First-principles data

* C6Te2F12 (P21/c), (110) surface: r²SCAN+rVV10 surface formation energy 0.14 J/m2
* wurtz-stannite Ag2CdS4Si(120) slab: r2SCAN surface formation energy 0.26 J/m2
* bismuth zirconium oxide (BiZr2O2) (P-3m1, trigonal), (01-11) surface: r²SCAN+rVV10 surface formation energy 0.69 J/m2
* holmium gallium sulfide (Ho3GaS6) (Cmc2_1, orthorhombic), (221) surface: r2SCAN surface formation energy 0.61 J/m2
* titanium tin oxide (TiSn2O6) (P4_2/mnm, tetragonal), (100) surface: r2SCAN surface formation energy 1.24 J/m2
* Ba2CaIrO6 (Fm-3m), (100) surface: r2SCAN (remark: may be polar) surface formation energy 1.15 J/m2
* lanthanum nickel boride (LaNi4B) (P6/mmm, hexagonal), (10-10) surface, nonmagnetic calculation: r²SCAN+rVV10 surface formation energy 2.11 J/m2
* zinc iron chromium oxide (Zn2FeCr3O8) (R-3m, rhombohedral), (11-23) surface: r2SCAN (remark: may be polar) surface formation energy 1.73 J/m2
* magnesium hafnium bromide (MgHfBr6) (P-31c, trigonal), (11-24) surface: r²SCAN+rVV10 surface formation energy 0.24 J/m2
* LaCu3Ru4O12 (Im-3), (100) surface: r2SCAN surface formation energy 1.44 J/m2
* Nb4CuSi (P4/mcc), (210) surface: r2SCAN surface formation energy 2.61 J/m2
* molybdenum nitride (Mo4N3) (C2/m, monoclinic), (201) surface: r2SCAN surface formation energy 2.29 J/m2